DFT results

| crystal | system | functional | remark | dissociation energy at 0 K [eV] |
|---|---|---|---|---|
| the gas-phase dissociation SiH2ClI⁺ → SiH2I⁺ + Cl | - | ωB97M-V//ωB97X-D3(BJ) | not checked against measurements | 2.56 |
| gas-phase fragmentation of ZrF3Cl⁺ to F⁺ and neutral ZrF2Cl | - | ωB97M-V//ωB97X-D3(BJ) | not checked against measurements | 12.19 |
| H atom loss from gas-phase PH2F⁻ to give PHF⁻ | - | ωB97M-V//ωB97X-D3(BJ) | not checked against measurements; the ion is at best metastable | 1.81 |
| gas-phase dissociation AlMe(iPr)⁺ → Al(iPr)⁺ + CH3 | - | ωB97M-V//ωB97X-D3(BJ) | not checked against measurements | 3.04 |
| gas-phase fragmentation of SF2Cl⁺ to Cl⁺ and neutral SF2 | - | ωB97M-V//ωB97X-D3(BJ) | not checked against measurements | 6.00 |
| anion bond dissociation (IrS⁻ → S + Ir⁻, gas phase) | - | ωB97M-V//ωB97X-D3(BJ) | not checked against measurements | 4.55 |
| the gas-phase dissociation Ti(SiMe3)Cl3⁺ (rearranged) → Ti(SiMe3)Cl2 + Cl⁺ | - | ωB97M-V//ωB97X-D3(BJ) | not checked against measurements | 10.63 |
| Br atom loss from gas-phase SiOFBr⁻ to give SiOF⁻ | - | ωB97M-V//ωB97X-D3(BJ) | not checked against measurements | 2.35 |
| gas-phase reaction Pb(OH)⁻ → Pb + OH⁻ | - | ωB97M-V//ωB97X-D3(BJ) | not checked against measurements; an atom's spin-orbit lowering may be too small | 1.85 |
| gas-phase dissociation SiMe(SiH3)⁺ → SiMe + SiH3⁺ | - | ωB97M-V//ωB97X-D3(BJ) | not checked against measurements | 2.94 |
| gas-phase fragmentation of AsO2Br⁺ to O⁺ and neutral AsOBr | - | ωB97M-V//ωB97X-D3(BJ) | not checked against measurements | 5.26 |
| dissociation of CoCl3⁻ into CoCl2 and Cl⁻ in the gas phase | - | ωB97M-V//ωB97X-D3(BJ) | not checked against measurements | 2.64 |
| gas-phase dissociation RuEt(CO)2⁺ → RuEt(CO) + CO⁺ | - | ωB97M-V//ωB97X-D3(BJ) | not checked against measurements | 8.96 |
| the gas-phase dissociation SnFBr2⁺ → SnFBr⁺ + Br | - | ωB97M-V//ωB97X-D3(BJ) | not checked against measurements | 2.62 |
| gas-phase dissociation MoCl3(NCMe)2⁺ → MoCl2(NCMe)2⁺ + Cl | NCMe: acetonitrile | ωB97M-V//ωB97X-D3(BJ) | not checked against measurements | 3.50 |
| the gas-phase dissociation MoF5(NHtBu)⁻ → MoF5 + NHtBu⁻ | - | ωB97M-V//ωB97X-D3(BJ) | not checked against measurements | 4.92 |
| gas-phase dissociation IrMe2⁺ → IrMe + CH3⁺ | - | ωB97M-V//ωB97X-D3(BJ) | not checked against measurements | 4.44 |
| gas-phase cleavage of Zr(OH)4⁺ into Zr(OH)3 and OH with charge retention on OH | - | ωB97M-V//ωB97X-D3(BJ) | not checked against measurements | 8.03 |
| the gas-phase dissociation GeHBr3⁺ → GeBr3 + H⁺ | - | ωB97M-V//ωB97X-D3(BJ) | not checked against measurements | 6.39 |
| anion bond dissociation (WS⁻ → S + W⁻, gas phase) | - | ωB97M-V//ωB97X-D3(BJ) | not checked against measurements; includes a large, rough spin-orbit shift; a ground state's spin is unsure | 5.63 |
| dissociation of CF2BrI⁻ into CF2I and Br⁻ in the gas phase | - | ωB97M-V//ωB97X-D3(BJ) | not checked against measurements | 0.93 |
| the gas-phase dissociation AlMe2(tBu)⁺ → AlMe2 + tBu⁺ | - | ωB97M-V//ωB97X-D3(BJ) | not checked against measurements | 2.01 |
| the gas-phase dissociation HN3⁺ → N2H⁺ + N | parent molecule: hydrazoic acid | ωB97M-V//ωB97X-D3(BJ) | not checked against measurements | 2.04 |
| dissociation of SiH2Cl⁻ into SiHCl and H⁻ in the gas phase | - | ωB97M-V//ωB97X-D3(BJ) | not checked against measurements | 3.53 |